First-principles data

DFT (PBEsol) gives lead at the indium position (Pb_{In}) (site 7 of 7) in monoclinic In7P2As4Sb in Cm, no. 8 (1 in 21) (remark: doubtful) a substitutional energy of 1.11 eV.
vdW-DF-cx gives neutral phosphorus on the tellurium site (P_{Te}) (site 2 of 2) in monoclinic La4SnPTe2 in P2/m, no. 10 (32-atom cell) an average DOS within approximately ±0.4 eV of the Fermi level of 0.359 states/eV per atom.